Compound & Symmetry & Functional & Result \\
\hline
Mn3Fe & Immm & DFT-r2SCAN & width of the energy window where the principal components of Re ε differ in sign 0.00 eV; C* (CIE L*C*h) 6; lightness in CIE L*a*b* colour space 83; a* (+ red, − green) -2; CIE 1976 colour parameter b* 6; minimum ħω_p over polarizations 2.54 eV \\
ZnNiF5 & C2/c & r2SCAN+U & ΔH_f -2.1 eV/atom \\
CsSbTeO6 & Imma & r2SCANh & average volume per atom 15 Å^3/atom \\
Ca3V2Si3O12 & Ia-3d & r2SCAN+U & ΔH_f -3.2 eV/atom \\